CNb2P MAX phase by DFT (r2SCAN) → Drude plasma frequency 5.1 eV, RMS Fermi speed 0.64 ×10⁶ m/s, logarithmic moment ωln of the Eliashberg function 29 meV, ħω̄_2 38 meV, product λ⟨ω²⟩ of electron-phonon coupling strength and mean-square phonon energy 660 meV², λ-weighted median phonon energy 26 meV
hexagonal BSi2Ti6 [P-62m] by DFT (r2SCAN) → Drude plasma frequency 3.0 eV, RMS Fermi speed 0.32 ×10⁶ m/s, logarithmic moment ωln of the Eliashberg function 29 meV, ħω̄_2 33 meV, product λ⟨ω²⟩ of electron-phonon coupling strength and mean-square phonon energy 220 meV², λ-weighted median phonon energy 29 meV
ScHfB4 [P6/mmm] by DFT (r2SCAN) → Drude plasma frequency 5.5 eV, RMS Fermi speed 0.73 ×10⁶ m/s, Fermi-level density of states g(EF) summed over spin 0.21 per eV per atom, dimensionless electron–phonon coupling (EPC) strength λ 0.27, transport electron-phonon coupling constant 0.29, λtr-weighted median phonon energy 62 meV
Cr3Si-type Nb3Pt by PBEsol+SOC → Drude plasma frequency 2.3 eV, RMS Fermi speed 0.17 ×10⁶ m/s, logarithmic moment ωln of the Eliashberg function 14 meV, ħω̄_2 16 meV, product λ⟨ω²⟩ of electron-phonon coupling strength and mean-square phonon energy 360 meV², λ-weighted median phonon energy 13 meV
Th2Tl [I4/mcm] by PBEsol+SOC → ωp (E ∥ a) 2.6 eV, Drude plasma energy ħω_p in the c direction 3.6 eV
hexagonal calcium rhodium arsenide (CaRh6As4) [P-6m2] by DFT (r2SCAN) → ωp (E ∥ a) 3.1 eV, Drude plasma energy ħω_p in the c direction 3.0 eV
Pt5ZnAs [P4/mmm] by DFT (r2SCAN) → ωp (E ∥ a) 4.3 eV, Drude plasma energy ħω_p in the c direction 4.5 eV
tetragonal palladium indium selenide (Pd5InSe) [P4/mmm] by DFT (r2SCAN) → ωp (E ∥ a) 3.3 eV, Drude plasma energy ħω_p in the c direction 3.6 eV
Ti2CdC [P63/mmc] by DFT (r2SCAN) → ωp (E ∥ a) 4.9 eV, Drude plasma energy ħω_p in the c direction 1.9 eV
hexagonal LaRhSn intermetallic [P-62m] by PBEsol+SOC → ωp (E ∥ a) 2.5 eV, Drude plasma energy ħω_p in the c direction 2.8 eV
NiAs-type BiNi by PBEsol+SOC → ωp (E ∥ a) 5.9 eV, Drude plasma energy ħω_p in the c direction 5.2 eV
tetragonal As2Sc3Te [I4/mmm] by PBEsol+SOC → Drude plasma frequency 4.0 eV, RMS Fermi speed 0.64 ×10⁶ m/s, logarithmic moment ωln of the Eliashberg function 19 meV, ħω̄_2 22 meV, product λ⟨ω²⟩ of electron-phonon coupling strength and mean-square phonon energy 120 meV², λ-weighted median phonon energy 22 meV
orthorhombic DyPtGa intermetallic [Pnma] by DFT (r2SCAN) → ωp (E ∥ a) 4.6 eV, Drude plasma frequency along b 4.4 eV, Drude plasma energy ħω_p in the c direction 3.5 eV
hexagonal YAuSn intermetallic [P63mc] by PBEsol+SOC → Drude plasma frequency 1.7 eV, RMS Fermi speed 0.40 ×10⁶ m/s, logarithmic moment ωln of the Eliashberg function 11 meV, ħω̄_2 13 meV, product λ⟨ω²⟩ of electron-phonon coupling strength and mean-square phonon energy 19 meV², λ-weighted median phonon energy 10 meV
tetragonal yttrium palladium silicide (YPd2Si2) [I4/mmm] by DFT (r2SCAN) → ωp (E ∥ a) 4.7 eV, Drude plasma energy ħω_p in the c direction 6.9 eV
hexagonal Y3Ir2AuIn3 intermetallic [P-62m] by DFT (r2SCAN) → Drude plasma frequency 4.0 eV, RMS Fermi speed 0.42 ×10⁶ m/s, Fermi-level density of states g(EF) summed over spin 0.76 per eV per atom, dimensionless electron–phonon coupling (EPC) strength λ 0.64, transport electron-phonon coupling constant 0.62, λtr-weighted median phonon energy 11 meV
tetragonal Ag3Sn intermetallic [I4/mmm] by PBEsol+SOC → Drude plasma frequency 6.9 eV, RMS Fermi speed 1.00 ×10⁶ m/s, logarithmic moment ωln of the Eliashberg function 9.0 meV, ħω̄_2 11 meV, product λ⟨ω²⟩ of electron-phonon coupling strength and mean-square phonon energy 42 meV², λ-weighted median phonon energy 9.4 meV
monoclinic Sr2Pd2In intermetallic [C2/c] by DFT (r2SCAN) → Drude plasma frequency 2.6 eV, RMS Fermi speed 0.46 ×10⁶ m/s, logarithmic moment ωln of the Eliashberg function 10 meV, ħω̄_2 12 meV, product λ⟨ω²⟩ of electron-phonon coupling strength and mean-square phonon energy 23 meV², λ-weighted median phonon energy 11 meV
rhombohedral CN4Ti5 [R-3m] by DFT (r2SCAN) → Drude plasma frequency 6.5 eV, RMS Fermi speed 0.64 ×10⁶ m/s, logarithmic moment ωln of the Eliashberg function 36 meV, ħω̄_2 44 meV, product λ⟨ω²⟩ of electron-phonon coupling strength and mean-square phonon energy 1300 meV², λ-weighted median phonon energy 32 meV
ThRh2 [P63/mmc] by PBEsol+SOC → Drude plasma frequency 1.9 eV, RMS Fermi speed 0.32 ×10⁶ m/s, logarithmic moment ωln of the Eliashberg function 9.6 meV, ħω̄_2 12 meV, product λ⟨ω²⟩ of electron-phonon coupling strength and mean-square phonon energy 33 meV², λ-weighted median phonon energy 10 meV
tetragonal YZn12 intermetallic [I4/mmm] by DFT (r2SCAN) → Drude plasma frequency 5.9 eV, RMS Fermi speed 1.08 ×10⁶ m/s, logarithmic moment ωln of the Eliashberg function 13 meV, ħω̄_2 16 meV, product λ⟨ω²⟩ of electron-phonon coupling strength and mean-square phonon energy 68 meV², λ-weighted median phonon energy 13 meV
Nb2W3Mo2 [R-3m] by PBEsol+SOC → ωp (E ∥ a) 6.7 eV, Drude plasma energy ħω_p in the c direction 6.3 eV
hexagonal NdZn5 intermetallic [P6/mmm] by DFT (r2SCAN) → Drude plasma frequency 4.6 eV, RMS Fermi speed 0.66 ×10⁶ m/s, Fermi-level density of states g(EF) summed over spin 0.32 per eV per atom, dimensionless electron–phonon coupling (EPC) strength λ 0.51, transport electron-phonon coupling constant 0.49, λtr-weighted median phonon energy 11 meV
orthorhombic As2Sc3Se [Immm] by DFT (r2SCAN) → Drude plasma frequency 4.1 eV, RMS Fermi speed 0.66 ×10⁶ m/s, logarithmic moment ωln of the Eliashberg function 23 meV, ħω̄_2 25 meV, product λ⟨ω²⟩ of electron-phonon coupling strength and mean-square phonon energy 130 meV², λ-weighted median phonon energy 26 meV
hexagonal YPtIn intermetallic [P-62m] by DFT (r2SCAN) → Drude plasma frequency 4.0 eV, RMS Fermi speed 0.38 ×10⁶ m/s, logarithmic moment ωln of the Eliashberg function 12 meV, ħω̄_2 14 meV, product λ⟨ω²⟩ of electron-phonon coupling strength and mean-square phonon energy 120 meV², λ-weighted median phonon energy 13 meV
tetragonal Sc2Rh4InGa intermetallic [P4/mmm] by DFT (r2SCAN) → ωp (E ∥ a) 3.0 eV, Drude plasma energy ħω_p in the c direction 3.0 eV
hexagonal zirconium ruthenium telluride (Zr6RuTe2) [P-62m] by PBEsol+SOC → ωp (E ∥ a) 2.1 eV, Drude plasma energy ħω_p in the c direction 5.1 eV
tetragonal La2PtAuAl6 intermetallic [P4mm] by DFT (r2SCAN) → ωp (E ∥ a) 4.2 eV, Drude plasma energy ħω_p in the c direction 3.5 eV
silver subfluoride (Ag2F) [P-3m1] by DFT (r2SCAN) → Drude plasma frequency 4.8 eV, RMS Fermi speed 1.08 ×10⁶ m/s, logarithmic moment ωln of the Eliashberg function 13 meV, ħω̄_2 18 meV, product λ⟨ω²⟩ of electron-phonon coupling strength and mean-square phonon energy 94 meV², λ-weighted median phonon energy 11 meV
AlHf2N MAX phase [P63/mmc] by DFT (r2SCAN) → Drude plasma frequency 4.4 eV, RMS Fermi speed 0.60 ×10⁶ m/s, logarithmic moment ωln of the Eliashberg function 23 meV, ħω̄_2 32 meV, product λ⟨ω²⟩ of electron-phonon coupling strength and mean-square phonon energy 340 meV², λ-weighted median phonon energy 22 meV
CaMg2Rh [Pnma] by DFT (r2SCAN) → Drude plasma frequency 3.8 eV, RMS Fermi speed 0.50 ×10⁶ m/s, Fermi-level density of states g(EF) summed over spin 0.49 per eV per atom, dimensionless electron–phonon coupling (EPC) strength λ 0.25, transport electron-phonon coupling constant 0.25, λtr-weighted median phonon energy 13 meV
orthorhombic scandium bismuth selenide (Sc4Bi3Se) [Cmmm] by DFT (r2SCAN) → Drude plasma frequency 3.2 eV, RMS Fermi speed 0.54 ×10⁶ m/s, Fermi-level density of states g(EF) summed over spin 0.34 per eV per atom, dimensionless electron–phonon coupling (EPC) strength λ 0.24, transport electron-phonon coupling constant 0.30, λtr-weighted median phonon energy 18 meV